First-principles data

DFT-r2SCAN gives a dilute Cu dopant in vasilite (Pd16S7) (remark: it replaces Pd; with a chemical potential of -0.08 eV for the replaced atom) a solution energy relative to the elemental solute of -0.11 eV. DFT-r2SCAN gives a dilute Mn solute in CaIrZn3 (P4/nmm) (remark: it replaces Zn; with a chemical potential of -0.19 eV for the replaced atom) a solution energy relative to the elemental solute of 0.37 eV. DFT-r2SCAN gives dilute boron replacing silicon (BSi) in monoclinic Pt3NiSi4 (P2_1/m, #11) (remark: with a chemical potential of -0.37 eV for the replaced atom) a solution energy relative to the elemental solute of 0.84 eV. r2SCAN+rVV10 gives a dilute N solute on C's site in Y2C electride (R-3m) (remark: with a chemical potential of -1.28 eV for the replaced atom) a solution energy relative to the elemental solute of -3.93 eV. DFT-r2SCAN predicts that dilute niobium replacing molybdenum (NbMo) in tetragonal Mo2N (I4_1/amd, #141) (remark: with a chemical potential of 0.0 eV for the replaced atom) has a solution energy relative to the elemental solute of -1.19 eV. DFT-r2SCAN predicts that dilute oxygen replacing boron (OB) in cubic YB6 (Pm-3m, #221) (remark: with a chemical potential of -0.02 eV for the replaced atom) has a solution energy relative to the elemental solute of -0.89 eV. DFT-r2SCAN gives a dilute Ta dopant in tetragonal Pd2Fe (I4/mmm, #139) (remark: it replaces Fe; with a chemical potential of -0.19 eV for the replaced atom) a solution energy relative to the elemental solute of -0.90 eV. DFT-r2SCAN predicts that a dilute Si solute in Mo3Al2C (P4132) (remark: it replaces Al; with a chemical potential of -0.44 eV for the replaced atom) has a solution energy relative to the elemental solute of -0.22 eV. DFT-r2SCAN predicts that a dilute Rh dopant in orthorhombic Ni2YSi (Pnma, #62) (remark: it replaces Ni; with a chemical potential of -0.34 eV for the replaced atom) has a solution energy relative to the elemental solute of -1.01 eV. DFT-r2SCAN predicts that a dilute Cu dopant in hexagonal La10Si8O3 (P6/mmm, #191) (remark: it replaces Si; with a chemical potential of -1.13 eV for the replaced atom) has a solution energy relative to the elemental solute of -0.11 eV. DFT-r2SCAN predicts that a dilute Rh solute in L12 ScAl3 (Pm-3m) (remark: it replaces Al; with a chemical potential of -0.33 eV for the replaced atom) has a solution energy relative to the elemental solute of -1.68 eV. DFT-r2SCAN gives a dilute Cu dopant in FeB-type HfSi (remark: it replaces Si; with a chemical potential of -0.93 eV for the replaced atom) a solution energy relative to the elemental solute of -0.11 eV. DFT-r2SCAN predicts that a dilute P dopant in C49 HfGe2 (remark: it replaces Ge; with a chemical potential of -0.06 eV for the replaced atom) has a solution energy relative to the elemental solute of -0.17 eV. DFT-r2SCAN gives a dilute Y dopant in monoclinic Sn4Ni3 (C2/m, #12) (remark: it replaces Sn; with a chemical potential of 0.0 eV for the replaced atom) a solution energy relative to the elemental solute of -1.05 eV. DFT-r2SCAN gives a dilute Te dopant in skutterudite Ru4LaSb12 (remark: it replaces Sb; with a chemical potential of -0.18 eV for the replaced atom) a solution energy relative to the elemental solute of -0.75 eV. DFT-r2SCAN gives a dilute Sn dopant in body-centered tetragonal In (remark: it replaces In) a solution energy relative to the elemental solute of 0.24 eV, a solution enthalpy at the solid solubility limit of 0.24 eV, a solute-induced volume change of 2.8 Å³ per solute atom and a binding energy Eb of the most strongly bound adjacent solute–vacancy pair of 0.00 eV. DFT-r2SCAN predicts that a dilute Ge solute in alpha-Zr (P63/mmc) (remark: it replaces Zr) has a solution energy relative to the elemental solute of -1.11 eV, a solution enthalpy at the solid solubility limit of 1.31 eV, a solute-induced volume change of -12.4 Å³ per solute atom and a binding energy Eb of the most strongly bound adjacent solute–vacancy pair of 0.21 eV. DFT-r2SCAN predicts that a dilute La dopant in cubic Cu7Mn (Fm-3m, #225) (remark: it replaces Cu; with a chemical potential of 0.0 eV for the replaced atom) has a solution energy relative to the elemental solute of 1.92 eV. DFT-r2SCAN gives a dilute Nb dopant in hexagonal HfNi2Sb (P6_3/mmc, #194) (remark: it replaces Hf; with a chemical potential of -1.78 eV for the replaced atom) a solution energy relative to the elemental solute of -0.75 eV. DFT-r2SCAN predicts that a dilute Si dopant in L12-ordered AgCu3 (remark: it replaces Ag; with a chemical potential of 0.0 eV for the replaced atom) has a solution energy relative to the elemental solute of -0.46 eV. DFT-r2SCAN predicts that a dilute Ag solute in CrNiSi (Pnma) (remark: it replaces Cr; with a chemical potential of -0.33 eV for the replaced atom) has a solution energy relative to the elemental solute of 0.89 eV. r2SCAN+rVV10 predicts that a dilute Te solute in Eu3InO (Pm-3m) (remark: it replaces In; with a chemical potential of -1.59 eV for the replaced atom) has a solution energy relative to the elemental solute of -4.06 eV. DFT-r2SCAN gives a dilute Si solute in WFe2 (P63/mmc) (remark: it replaces Fe; with a chemical potential of 0.0 eV for the replaced atom) a solution energy relative to the elemental solute of -1.57 eV. DFT-r2SCAN gives a dilute Ir dopant in L12 GaFe3 (remark: it replaces Fe; with a chemical potential of -0.14 eV for the replaced atom) a solution energy relative to the elemental solute of -0.53 eV. DFT-r2SCAN gives a dilute Au solute in hexagonal WC (P-6m2) (remark: it replaces W; with a chemical potential of -0.35 eV for the replaced atom) a solution energy relative to the elemental solute of 5.27 eV. DFT-r2SCAN predicts that a dilute Ga dopant in orthorhombic ZnNi3La3 (Cmcm, #63) (remark: it replaces Zn; with a chemical potential of -0.55 eV for the replaced atom) has a solution energy relative to the elemental solute of -1.20 eV. DFT-r2SCAN gives a dilute P dopant in orthorhombic BiNi (Cmcm, #63) (remark: it replaces Bi; with a chemical potential of 0.0 eV for the replaced atom) a solution energy relative to the elemental solute of -0.64 eV. DFT-r2SCAN predicts that a dilute Ca dopant in hexagonal ZnPdPr (P-62m, #189) (remark: it replaces Pr; with a chemical potential of -0.68 eV for the replaced atom) has a solution energy relative to the elemental solute of -0.38 eV. DFT-r2SCAN predicts that a dilute Ru solute in β-Sn (I41/amd) (remark: it replaces Sn) has a solution energy relative to the elemental solute of 0.89 eV, a solute-induced volume change of -14.1 Å³ per solute atom and a binding energy Eb of the most strongly bound adjacent solute–vacancy pair of -0.04 eV. DFT-r2SCAN gives dilute boron replacing germanium (BGe) in tetragonal Mg2BaGe2 (I4/mmm, #139) (remark: with a chemical potential of -0.59 eV for the replaced atom) a solution energy relative to the elemental solute of 1.80 eV. DFT-r2SCAN gives a dilute La dopant in gupeiite (Fe3Si) (remark: it replaces Fe; with a chemical potential of -0.13 eV for the replaced atom) a solution energy relative to the elemental solute of 4.03 eV. DFT-r2SCAN predicts that a dilute P dopant in hexagonal ZnCaGe (P6_3/mmc, #194) (remark: it replaces Ge; with a chemical potential of -1.14 eV for the replaced atom) has a solution energy relative to the elemental solute of -1.62 eV.